Calculated properties

- tetragonal Ti3Ir4In (P4/mmm): BLYP electronic density of states near the Fermi level (within about 0.4 eV) 0.700 states/eV per atom
- orthorhombic Ti3NbC2N2 (Cmmm): DFT-r2SCAN electronic density of states near the Fermi level (within about 0.4 eV) 0.352 states/eV per atom
- TaW4Ge2Si8 (I4/mmm): SG4 electronic density of states near the Fermi level (within about 0.4 eV) 0.192 states/eV per atom
- tetragonal Sr2Zn3InAl4 (P-4m2), neutral In(Al) (site 2 of 3), cell size N_atoms = 30: DFT-HSE06 electronic density of states near the Fermi level (within about 0.4 eV) 0.277 states/eV per atom
- tetragonal ScPt6Al (P4/mmm), Ag(Pt) (next to 4 Al and 8 Pt), substitution level 1/24: WC electronic density of states near the Fermi level (within about 0.4 eV) 0.537 states/eV per atom
- Mg3RhZn8 (R3m), Sn substituting for Zn (site 3 of 4), 12.5% Sn: DFT (LDA) (remark: doubtful) electronic density of states near the Fermi level (within about 0.4 eV) 0.296 states/eV per atom
- 4H-Ag (P63/mmc), Bi substituting for Ag (site 1 of 2), 1 in 48: r2SCAN+SOC electronic density of states near the Fermi level (within about 0.4 eV) 0.258 states/eV per atom
- tetragonal TaNi4P2 (P42/mnm), neutral V(P), cell size N_atoms = 28: DFT-r2SCAN electronic density of states near the Fermi level (within about 0.4 eV) 0.721 states/eV per atom
- hexagonal CaNiCu4 (P-6m2): DFT-PBEsol electronic density of states near the Fermi level (within about 0.4 eV) 0.374 states/eV per atom
- orthorhombic LaAuCuGa2 (Cmme), Li(Au), substitution level 1/6: DFT-HSE06 electronic density of states near the Fermi level (within about 0.4 eV) 0.457 states/eV per atom
- Sc9ZrIn2 (P4/mmm): DFT-PBEsol electronic density of states near the Fermi level (within about 0.4 eV) 1.338 states/eV per atom, G_Hill 36.93 GPa, modulus of elasticity (Hill average) 93.34 GPa, C11 97.94 GPa, C12 48.55 GPa, C13 50.53 GPa
- tetragonal SrMg2InSn (I4mm), Na(Sr), substitution level 1/9: r2SCAN+SOC electronic density of states near the Fermi level (within about 0.4 eV) 0.242 states/eV per atom
- AuAg2InSn (Fmm2): DFT-r2SCAN electronic density of states near the Fermi level (within about 0.4 eV) 0.352 states/eV per atom
- Mg2PdAu4Zn (P4/mmm), neutral Pd-on-Au antisite, 32-atom cell: DFT-r2SCAN electronic density of states near the Fermi level (within about 0.4 eV) 0.296 states/eV per atom
- Mg2Pd4Pt2B (I4/mmm): LAK electronic density of states near the Fermi level (within about 0.4 eV) 0.442 states/eV per atom
- FeCo3B4 (Pm), neutral Fe vacancy, 32-atom cell: DFT-r2SCAN electronic density of states near the Fermi level (within about 0.4 eV) 0.416 states/eV per atom, spin polarisation in the vicinity of the Fermi level -12.66 %, cell spin magnetic moment 2.041 μ_B, maximum site-projected spin moment 1.746 μ_B